RuSbO4 in I41md | r²SCAN and HSE06 (remark: signs depend on the cell's orientation) | piezoelectric coefficient d15: -1.2 pC/N | piezoelectric coefficient d31: -0.3 pC/N | piezoelectric coefficient d33: 0.4 pC/N
Sr3MgPdO6 in R-3c, no. 167, hole-type charge carriers | r²SCAN with spin–orbit coupling | (S²σ/τ)_max at T = 300 K: 12 ×10¹⁰ W/(m K² s) | (S²σ/τ)_max at T = 600 K: 13 ×10¹⁰ W/(m K² s) | (S²σ/τ)_max at T = 900 K: 14 ×10¹⁰ W/(m K² s)